DFT results

formula & case & method & result \\
\hline
isolated neutral Mo–Au atom pair & lowest electronic state identified & scalar-relativistic r2SCAN & energy difference ΔE between the second-lowest and lowest electronic configurations found at a separation of 1.4 Å 0.02 eV; energy difference ΔE between the second-lowest and lowest electronic configurations found at a separation of 1.5 Å 0.14 eV; energy difference ΔE between the second-lowest and lowest electronic configurations found at a separation of 1.6 Å 0.65 eV \\
isolated neutral O–Bi atom pair & lowest electronic state identified & scalar-relativistic r2SCAN & energy difference ΔE between the second-lowest and lowest electronic configurations found at a separation of 1.1 Å 0.22 eV \\
isolated neutral Cr–Cs atom pair & lowest electronic state identified & scalar-relativistic r2SCAN & energy difference ΔE between the second-lowest and lowest electronic configurations found at a separation of 2.6 Å 0.59 eV; energy difference ΔE between the second-lowest and lowest electronic configurations found at a separation of 2.8 Å 0.65 eV; energy difference ΔE between the second-lowest and lowest electronic configurations found at a separation of 3 Å 0.66 eV \\
isolated neutral Mg–Pt atom pair & lowest electronic state identified & scalar-relativistic r2SCAN & energy difference ΔE between the second-lowest and lowest electronic configurations found at a separation of 0.25 Å 0.97 eV; energy difference ΔE between the second-lowest and lowest electronic configurations found at a separation of 0.3 Å 0.02 eV; energy difference ΔE between the second-lowest and lowest electronic configurations found at a separation of 0.35 Å 0.98 eV; energy difference ΔE between the second-lowest and lowest electronic configurations found at a separation of 0.4 Å 0.47 eV; energy difference ΔE between the second-lowest and lowest electronic configurations found at a separation of 0.45 Å 0.32 eV; energy difference ΔE between the second-lowest and lowest electronic configurations found at a separation of 0.5 Å 0.25 eV \\